Computed values

1. BaCaAl₂V₂Si₂O₁₂ [P1̄, triclinic], temperature: 300: Boltzmann equation in PET-OMat, on a structure that the potential relaxed and DFT didn't mean lattice thermal conductivity at 300 K by the Boltzmann equation in a learned potential 2.38 W/(m K), lattice thermal conductivity in its best direction at 300 K by the Boltzmann equation in a learned potential 3.45 W/(m K), lattice thermal conductivity in its worst direction at 300 K by the Boltzmann equation in a learned potential 0.56 W/(m K), ratio of the best direction's lattice thermal conductivity to the worst's at 300 K by the Boltzmann equation in a learned potential 6.15, mean lattice thermal conductivity with one isotope of each element at 300 K by the Boltzmann equation in a learned potential 2.39 W/(m K), mean width of the phonons, as a share of their frequency, at 300 K by the Boltzmann equation in a learned potential 4.36 %
2. Ti₄TaN₅ [R3m, rhombohedral]: r2SCAN meta-GGA energy of formation -1.81 eV per atom
3. D022-TiGa3 [I4/mmm]: r2SCAN meta-GGA density 6.91 g/cm³, energy above competing phases -35 meV/atom, cohesive energy 3.70 eV/atom, states at Fermi level 0.33 per eV per atom
4. Cd₄SiAs₄(110) surface [P2₁, monoclinic]: r²SCAN+rVV10 (remark: perhaps lowered by a distortion) surface energy 0.63 J/m²